Computed values

We ran LDA on SrBrCl in F4̄3m (remark: doubtful: it includes the strain energy of another functional's geometry) and found that its ΔE_mix vs. Fm3̄m SrCl₂ and Fm3̄m SrBr₂ is 18.64 meV atom⁻¹.